With SCAN, we obtain for AlB2-type molybdenum diboride (under +1.5% shear between [0001] and [11-20]) a density of states within about 0.2 eV of the Fermi level of 0.471 states/eV per atom, a mean Fermi velocity of 6.780 10⁵ m/s, an energy relative to the unstrained cell of 0.878 meV/atom and a shear stress of 2.187 GPa.
With LDA, we obtain for the tungsten molybdenum oxide WMoO$_{6}$ (space group #123) (P = 5 GPa) a calculated band gap of 0.00 eV.
With vdW-DF-cx, we obtain for Zr$_{2}$SSe$_{3}$ (space group #156) a volume of 24.2 Å³/atom.
Calculations on In$_{2}$TeSe (space group #187) with LDA yield a lowest optical phonon at the zone centre (negative if imaginary) of 10.29 cm⁻¹.
With PET-OMat-S (machine-learned potential), we obtain for intermetallic Pt$_{2}$NiZn (space group #12) a shear modulus (Hill average) of 68.11 GPa, a Young's modulus (Hill average) of 182.5 GPa, a Poisson's ratio (Hill average) of 0.340, a longitudinal speed of sound in a polycrystal of 4.299 km/s, a transverse speed of sound in a polycrystal of 2.119 km/s and an elastic Debye temperature of 293.4 K.
With r²SCAN, we obtain for CoCaCr4O8 (space group F-43m) (remark: not the ground state; doubtful) an electron effective mass of 2.44 m_e.
With r²SCAN, we obtain for SrNaIn2 (space group Fm-3m) (-2.4% uniaxial strain along [110]) a volume of 29.5 Å³/atom.
Calculations on the ruthenium cobalt silicide RuCo$_{3}$Si$_{4}$ (space group #146) (under biaxial strain of +2% in the (0001) plane) with MACE-MPA-0 (machine-learned potential) yield a volume of 11.7 Å³/atom.